Experiment gives MoO3 (Pnma) an electronic permittivity of 5.31. With HSE06, we obtain for trigonal MoO3 (P31c, trigonal) an electronic contribution to the dielectric constant of 4.79, a minimum optical phonon frequency at q = 0 of 86 1/cm and a max. Gamma-point phonon frequency (incl. LO/TO splitting) of 1038 1/cm.
Calculations on Na4MgHgF8 (F-43m) with r2SCAN yield a net magnetic moment μ of 0.0 μB/atom.
Calculations on trigonal TiTa2 (P-3m1, trigonal) with r2SCAN+rVV10 yield a mass density of 12.89 g/cm3, a formation energy with respect to competing phases of 59 meV atom⁻¹, an atomisation energy per atom of 7.14 eV/atom and a density of states at the Fermi energy of 1.25 per eV per atom.
With r2SCAN, we obtain for orthorhombic BeTaTe (Cmcm, orthorhombic) a cell volume per atom of 19 A^3/atom.
Calculations on Ba4YBi2TaO12 (P2/m) with r2SCAN yield a ΔE_f of -2.7 eV/atom.
With r2SCAN, we obtain for Sm3Ni2B2N3 (I4/mmm) a cell volume per atom of 13 A^3/atom.
Calculations on Y5Cu2Bi (I4/mcm) with r2SCAN yield a net magnetic moment μ of 0.0 μB/atom.
Calculations on orthorhombic ZnGaPS (Pmm2, orthorhombic) with r2SCAN yield a cell volume per atom of 20 A^3/atom.
Calculations on GaAsO4 (I41md) (temperature: 300, bands: hse06, carriers: electrons, doping: 19) with derived from HSE06 and from r2SCAN's bands fitted to HSE06's (with spin-orbit coupling) yield a calculated energy gap including spin-orbit interaction of 2.39 eV.
With r2SCAN+rVV10, we obtain for tetragonal Ga4GeN5 (I-4, tetragonal) a ΔE_f of -0.4 eV/atom.
With r2SCAN+U, we obtain for tetragonal LaNpO4 (P4/mmm, tetragonal) (remark: the magnetic order is undecided) a net magnetic moment μ of 0.3 μB/atom.
With r2SCAN, we obtain for trigonal Cs4BaSr3Sb3AsO12 (P3, trigonal) a ΔE_f of -2.2 eV/atom.